{"compound": "monoclinic HfO₂", "space_group": "No. 14", "system": "Lu_{Hf}–Ti_{Hf} center, lowest-energy structure taken separately for each charge", "method": "DD-r²SCAN", "remark": "not checked against measurements", "E(0/−1) - E_VBM [eV]": 1.00, "d(ET − EV)/dp, 0/-1 level [meV/GPa]": 10, "pressure coefficient of the energy separation from the (0/-1) level up to the CBM [meV/GPa]": -2}
{"compound": "NbB₂", "space_group": "No. 191", "system": "Reᵢ migration", "method": "r²SCAN", "q_Bader(Re) at the transition state [e]": -0.08, "μ(Re) at the transition state [Bohr magnetons]": 0, "V_rel (saddle point) [Å3]": 27.6, "shortest Re-B interatomic distance at the saddle point [angstrom]": 1.98}
{"compound": "amorphous In2O3", "system": "O atom (bonded to 4 In; 3.52 Å from the defect) at an O vacancy (charge 0; the missing O was bonded to 4 In; nearest metals In at 1.8 Å, In at 1.9 Å, In at 2.2 Å, In at 2.9 Å and In at 3.5 Å)", "method": "r²SCAN", "remark": "not checked against measurements; a learned potential made the glass; it may ionize in a larger cell; with the core hole its sign may differ", "initial-state ΔBE(O 1s) vs. the O mean in the defect-free film [eV]": 0.11, "initial-state O 1s core-level shift (CLS) from the same atom's binding energy in the pristine structure [eV]": -0.01}
{"compound": "zinc blende GaAs", "system": "Cu_{Ga}–Si_{Ga} center, lowest-energy structure taken separately for each charge", "method": "HSE", "V_rel (q = 0) [Å3]": -8.6, "minimum dE_f/dε over defect orientations for biaxial tensile strain in the (001) plane, charge state 0 [meV/%]": 30, "largest (most positive or least negative) strain derivative of the formation energy among defect orientations, (001) biaxial tension, q = 0 [meV/%]": 72, "minimum ∂E_form/∂ε over orientations, uniaxial tension along [110] with lateral relaxation, charge state 0 [meV/%]": 1, "highest slope of formation energy vs. tensile strain among defect orientations, uniaxial stress along [110], charge 0 [meV/%]": 70}
{"compound": "amorphous InGaZnO_x (In/Ga/Zn molar ratio 1/3/6)", "system": "O atom (bonded to 4 Zn; 3.71 Å from the defect) at an O vacancy (charge +2; the missing O was bonded to 2 Ga and 1 Zn; nearest metals Ga at 1.6 Å, Ga at 2.0 Å, Zn at 2.4 Å, Ga at 3.3 Å and Zn at 3.3 Å)", "method": "r²SCAN", "remark": "not checked against measurements; a learned potential made the glass; includes a lasting rearrangement of the glass; without the cell's charged background, about 0.2 eV higher per unit of positive charge; with the core hole its sign may differ", "initial-state ΔBE(O 1s) vs. the O mean in the defect-free film [eV]": 0.84, "initial-state O 1s core-level shift (CLS) from the same atom's binding energy in the pristine structure [eV]": 0.66}
{"compound": "amorphous In-Ga-Zn oxide (In:Ga:Zn = 2:3:1)", "system": "In atom (neighbours O at 2.06, 2.13, 2.13 and 2.18 Å; nearest metal Ga at 3.11 Å; 2.47 Å from the defect) at an O vacancy holding one H (charge 0; as H on metal; the missing O was bonded to 2 In and 2 Ga; nearest metals Ga at 2.0 Å, Ga at 2.0 Å, In at 2.5 Å, In at 2.5 Å and In at 3.5 Å)", "method": "HSE06 on r²SCAN geometries", "remark": "a learned potential made the glass; this form is never the stable one in HSE06", "s-orbital spin population in the atom's PAW sphere [electrons]": 0.007, "atomic p spin population (PAW sphere) [electrons]": 0.011, "d-orbital spin population in the atom's PAW sphere [electrons]": 0.008}
{"compound": "AuAl₂", "space_group": "No. 225", "system": "P at a vacancy trap on the Al sublattice, P coordinated by 4 Au and 6 Al, vacancy formation energy included, P referenced to P2 gas and removed Al to elemental Al", "method": "r²SCAN", "remark": "not checked against measurements", "dissolution energy neglecting zero-point vibrations [eV]": 0.36, "ZPE-corrected solution energy [eV]": 0.38}
{"compound": "diamond cubic Si", "system": "Se_{Si}–Fᵢ center, charge 0, spin 1/2, about Cs symmetry, nucleus: Si with 3 Si at 2.34 to 2.35 Å and 1 Se at 2.42 Å, with the most spin, mean of 2 alike", "method": "DD-PBE0 on HSE06 geometries", "remark": "probably depends on the cell's size; sensitive to the k-mesh", "N↑ − N↓ in the atom's Voronoi cell [electrons]": 0.060}